Computed values

Task: estimate the DFT-r2SCAN result for La2FeN2 in I4/mmm.
Answer: absorptive part ε_2 of the interband dielectric function averaged from 800 to 2500 nm 10

Q: What does DFT-r2SCAN give for HfPd6Au5 in Cmmm?
A: The absorptive part ε_2 of the interband dielectric function averaged from 800 to 2500 nm is 33.